Within PBE0-D3(BJ)/SMD//B3LYP-D4, Si(GeH3)2F–GeH3 + H2O (aqueous Si–Ge cleavage, SiGe cluster model) (3 further explicit waters, in pure water, associative path) (remark: this method missed its lab check) is found to have a G(product complex) − G(separated reactants) at 25 °C of -46.8 kJ mol⁻¹.
Within r2SCAN-D4/SMD//B3LYP-D4, the reaction of the F⁻ anion with Hf(OH)3–OHf(OH)3 (model compound for HfO2) that cleaves the Hf–O linkage in water (no further explicit waters, etchant at 1 mol/L, a path on which the metal first binds the new group) (remark: this method missed its lab check; includes the metal's uptake of water; the metal may hold too few waters; with so few waters the separated reactants lie too high, so the etchant seems too reactive; forms with a further bridge, which can be much lower, were left out) is found to have a G(product complex) − G(separated reactants) at 25 °C of -19.5 kJ mol⁻¹.
HF2⁻-induced Si–Si bond breaking in water at Si(OH)-Si underneath the dimer of the H-passivated Si9 cage mimicking Si(100) (3 further explicit waters, etchant at 1 mol/L, associative path) was studied in r2SCAN-D4/SMD//B3LYP-D4 (remark: this method missed its lab check), where its G(product complex) − G(separated reactants) at 25 °C equals -68.3 kJ mol⁻¹.
Si–O bond scission by H3PO4(aq) in the SiF3-OB(OH)2 cluster model of borosilicate glass (3 further explicit waters, etchant at 1 mol/L, associative path) was studied in LC-ωPBE-D3(BJ)/SMD//B3LYP-D4 (remark: this method missed its lab check), where its G(product complex) − G(separated reactants) at 25 °C equals 12.7 kJ mol⁻¹.